Calculated properties

[r2SCAN+rVV10] Fe3PbSb2 [P-6m2]: volume per atom = 19.4 Å3/atom